Calculated properties

reaction Cu(P(CH3)3)(acac)* → Cu(P(CH3)3)* + acac* on Al-terminated θ-CuAl2(001) precovered with 21.9 Cu per nm², 1.83 nm² cell, acac: acetylacetonate; rev-vdW-DF2 (remark: the saddle has no imaginary mode on a rigid slab; the surface itself rearranges; counts from the reactant's rearranged layer; the layer is metastable); dTS(Cu-O), breaking bond: 2.36 Å; q_ads(TS), net Bader charge: -0.28 e; change in forward activation energy on including zero-point energy: -0.02 eV